Simulation summary

One impact of a neutral 5 eV F atom on unsupported monolayer h-BN (incident along the normal, aimed at a point 0.1 Å from the highest B atom, on a line that passes 0.10 Å from B at the top and 1.38 Å from N at the top, slab at 0 K) was studied in r2SCAN molecular dynamics (remark: not checked against measurements; an atom too slow to escape was removed all the same; one trajectory, not a mean), where its final count N_broken of broken slab bonds equals 0.00.
Within r2SCAN molecular dynamics, one impact of a neutral 8 eV He atom on bare W(100) (incident along the normal, on a line that passes 1.87 Å from W at the top and 0.60 Å from W 1.5 Å below the top, slab at 0 K) (remark: not checked against measurements; one trajectory, not a mean) is found to have a final count N_broken of broken slab bonds of 0.00.
One impact of a neutral 25 eV Ar atom on bare (100) face of Cu (normal incidence, impact line 0.95 Å from one top Cu atom and 1.75 Å from another top Cu atom, slab at 0 K) was studied in PBEsol molecular dynamics (remark: not checked against measurements; one trajectory, not a mean), where its final count N_broken of broken slab bonds equals 0.00.
One impact of a neutral 25 eV Ar atom on initially bare TiN(100), after 5.6 exchanges per nm² of N for O (normal incidence, impact line 1.02 Å from a top O atom and 1.35 Å from a Ti atom 0.2 Å below the top, slab at 0 K) was studied in r2SCAN molecular dynamics (remark: not checked against measurements; one trajectory, not a mean), where its number of slab bonds broken and not re-formed between the remaining atoms after relaxation equals 7 and its count of newly formed bonds among the remaining slab atoms after relaxation equals 3.
Within r2SCAN molecular dynamics, one impact of a neutral 25 eV Ne atom on freely suspended single-layer graphene (incident along the normal, aimed at a point 0.1 Å from the highest C atom, on a line that passes 0.10 Å from C at the top and 1.36 Å from C at the top, slab at 0 K) (remark: not checked against measurements; one trajectory, not a mean) is found to have a final count N_broken of broken slab bonds of 0.00.
One impact of a neutral 15 eV Ar atom on F-bearing amorphous Al2O3, rearranged (θin = 0°, aimed 0.1 Å from the topmost atom, here F, along a line 0.07 Å from F 1.3 Å above the top and 0.98 Å from Al in the top level, surface at 0 K) was studied in r2SCAN molecular dynamics (remark: not checked against measurements; one trajectory, not a mean; a learned potential made the glass), where its number of slab bonds broken and not re-formed between the remaining atoms after relaxation equals 2 and its count of newly formed bonds among the remaining slab atoms after relaxation equals 2.
One impact of a neutral 35 eV Ar atom on Cl/Si0.5Ge0.5(100)-(2×1) at a coverage of 1 Cl per dimer atom (0° incidence (along the normal), aimed 0.1 Å from the top Si atom, passing an Cl 1.9 Å above the top at 0.64 Å and an Si at the top at 0.10 Å, slab temperature 0 K) was studied in r2SCAN molecular dynamics (remark: not checked against measurements; the slab is thin for this impact; one trajectory, not a mean), where its number of slab bonds broken and not re-formed between the remaining atoms after relaxation equals 2 and its count of newly formed bonds among the remaining slab atoms after relaxation equals 3.
Within r2SCAN molecular dynamics, one impact of a neutral 25 eV Xe atom on clean Si(100)-p(2×2) asymmetric-dimer surface after addition of 13.5 F/nm² (along the normal, straight-in line passing 0.72 Å from F (z = +1.0 Å) and 1.81 Å from Si (z = −0.2 Å), z from the top, slab at 0 K) (remark: not checked against measurements; a longer run might end differently; one trajectory, not a mean) is found to have a number of slab bonds broken and not re-formed between the remaining atoms after relaxation of 3 and a count of newly formed bonds among the remaining slab atoms after relaxation of 3.
One impact of a neutral 50 eV Ar atom on clean monoclinic HfO2(-111) surface (θ = 30°, impact parameters 1.97 Å to O at 1.0 Å below the top and 0.48 Å to Hf at 1.5 Å below the top, T = 0 K) was studied in r2SCAN molecular dynamics (remark: not checked against measurements; one trajectory, not a mean), where its final count N_broken of broken slab bonds equals 0.00.
One impact of a neutral 25 eV He atom on rearranged a-Si3N4 slab with NH2 and NH species (incident along the normal, aimed at a point 0.1 Å from the highest Si atom, on a line that passes 0.60 Å from H 0.7 Å above the top and 0.66 Å from N at the top, slab at 0 K) was studied in r2SCAN molecular dynamics (remark: not checked against measurements; a longer run might end differently; one trajectory, not a mean; a learned potential made the glass), where its final count N_broken of broken slab bonds equals 0.00.
One impact of a neutral 25 eV Ar atom on single-layer WS2 nanosheet (normal incidence, impact line 0.49 Å from a top S atom and 1.42 Å from a W atom 1.6 Å below the top, slab at 0 K) was studied in r2SCAN molecular dynamics (remark: not checked against measurements; one trajectory, not a mean), where its final count N_broken of broken slab bonds equals 0.00.